Calculated properties

MACE-MPA-0 (machine-learned potential) gives YLiO2 (P6_3/mmc) a bulk modulus of 92 GPa.